DFT results

At the G0W0@r2SCAN level, GeS3Si in P-1 shows a calculated band gap by G0W0 of 2.44 eV.
At the r²SCAN level, Mo2O4Rb in C2/c shows a density of 5.70 g/cm³, an energy above competing phases of 11 meV/atom and a cohesive energy of 5.39 eV/atom.